{"formula": "monoclinic CdSbP", "sg": "C2", "xc": "HSE06", "remark": "doubtful: it includes the strain energy of another functional's geometry", "energy of formation [eV per atom]": -0.1}
{"formula": "rhombohedral InGa₆P₇", "sg": "R3m", "case": "at 2 GPa", "xc": "PBEsol", "volume [Å³ per atom]": 20}
{"formula": "tetragonal BaMnCoP₂", "sg": "I-4m2", "xc": "r²SCAN", "remark": "doubtful: the cells may be in different spin or electronic states, so their differences needn't come from the stated change", "lattice constant a [Å]": 3.803, "lattice constant c [Å]": 12.40, "density [g/cm³]": 5.798, "mean distance to the nearest neighbour [Å]": 2.428}
{"formula": "rhombohedral Cs₂RbMg₃H₉", "sg": "R-3m", "case": "under uniaxial strain of -1% in the [11-20] direction", "xc": "PBEsol", "lowest optical phonon at the zone centre (negative if imaginary) [cm⁻¹]": 56.79}
{"formula": "cubic Y₂Sc₆C", "sg": "Fm-3m", "xc": "LDA", "remark": "doubtful: it includes the strain energy of another functional's geometry", "energy of formation [eV per atom]": -0.1}
{"formula": "tetragonal MoRu₂Ni₂", "sg": "I4mm", "xc": "PBEsol", "lowest optical phonon at the zone centre (negative if imaginary) [cm⁻¹]": 115.1}
{"formula": "Pb3GeSn2", "sg": "P3m1", "xc": "PET-OMat-S (machine-learned potential)", "elastic constant C44 [GPa]": 10.78, "Poisson's ratio (Hill average)": 0.332, "longitudinal speed of sound in a polycrystal [km/s]": 2.638, "transverse speed of sound in a polycrystal [km/s]": 1.323, "elastic Debye temperature [K]": 131.5}
{"formula": "hexagonal ZrAuAl", "sg": "P6₃/mmc", "case": "under uniaxial strain of +1.5% in the [11-20] direction", "xc": "HSEsol", "remark": "without LO-TO splitting", "top optical phonon [cm⁻¹]": 340}
{"formula": "Ba2LiAuAs2", "sg": "P-6m2", "xc": "r²SCAN", "density [g/cm³]": 6.350, "mean distance to the nearest neighbour [Å]": 2.924, "lattice constant a [Å]": 4.590, "lattice constant c [Å]": 9.008, "mean distance from the Li site to its 3 nearest neighbours [Å]": 2.650}
{"formula": "tetragonal Hg₄SSeTe₂", "sg": "I-42m", "xc": "r²SCAN", "volume [Å³ per atom]": 32}
{"formula": "Sn2O3", "sg": "C2/m", "case": "-1% biaxial strain in the (001) plane", "xc": "HSE06+D3(BJ)", "remark": "without LO-TO splitting", "top optical phonon [cm⁻¹]": 705}
{"formula": "monoclinic BiAsTe₂S", "sg": "P2/m", "xc": "r2SCAN+D3(BJ)", "mean distance from the As site to its 6 nearest neighbours [Å]": 2.861}